DFT results

| Crystal | Space group | Functional | Result |
|---|---|---|---|
| KBiO2 | C2/c | an optimally tuned hybrid (PBE-based, with a spin-orbit correction) | calculated lowest direct band gap minus fundamental band gap from the optimally tuned hybrid 0.00 eV |
| triclinic Ba12Sr4Ca7Mo8O45(BO3) | #1 | HSE06 | theoretical density 5.44 g/cc; energy relative to competing phases 39 meV atom⁻¹ |
| trigonal CuInZrSe2S | #164 | r2SCAN+rVV10 | compression modulus 39 GPa |
| K2CuVSe4 | Fddd | r2SCAN+rVV10 | G 9 GPa; Young's modulus of elasticity 23 GPa |
| tetragonal LaPdGa6 (100) | #123 | r²SCAN | surface formation energy 0.93 J m⁻² |
| monoclinic Li2Sc6Sb3Te6 | #12 | r²SCAN | theoretical density 5.10 g/cc; energy relative to competing phases 30 meV atom⁻¹; E_coh 4.12 eV per atom; DOS at EF 0.14 per eV per atom |
| monoclinic BaV2TeO8 | #14 | r²SCAN | net magnetization 0.00 μB per atom |
| orthorhombic Mo2IrPt (100) | #51 | r²SCAN | surface formation energy 2.59 J m⁻² |
| triclinic Ta9Zn2 | #2 | r²SCAN | compression modulus 182 GPa |
| monoclinic Ra2GeO4 | #12 | r²SCAN | average surface energy γ_avg of the Wulff particle 0.52 J m⁻²; largest {hkl} Wulff area fraction 33 %; Wulff shape flatness 1.15; elongation of the equilibrium morphology 1.41; Wulff crystal sphericity 0.87; formation energy of a 5 nm nanoparticle -2.497 eV per atom |
| chalcopyrite BeSnP2 (001) | - | r²SCAN | surface formation energy 1.05 J m⁻² |
| trigonal DyH2Cl | #164 | r2SCAN+rVV10 | E_form -1.45 eV per atom |